First-principles data

V₂LiO₄ (No. 76) by r²SCAN+U -> largest local moment 1.38 Bohr magnetons, magnetization 0.50 T, ferromagnetic stabilization energy relative to the lowest competing magnetic order 8.5 meV per magnetic atom
MgMoO₆Se (No. 173) by r²SCAN+U -> D_calc 3.80 g cm⁻³, energy relative to competing phases 47 meV per atom
BiRbF₄ (No. 141) by HSE06 hybrid DFT -> computed bandgap energy 5.89 eV
TaCuTe₃ (No. 62) by HSE06 hybrid DFT -> computed bandgap energy 0.00 eV
Sr2FeGeO5 (Cc) by r²SCAN+U -> D_calc 4.93 g cm⁻³, energy relative to competing phases 112 meV per atom
cubic Laves phase Al₂La by DFT (PBEsol) -> atomic volume 21.8 A^3/atom
MnFr₂F₅ (No. 5) by r²SCAN+U+rVV10 -> E_f -2.96 eV per atom
MgSrLi₂P₂ (No. 156) by HSE06 hybrid DFT -> computed minimum direct energy gap 2.58 eV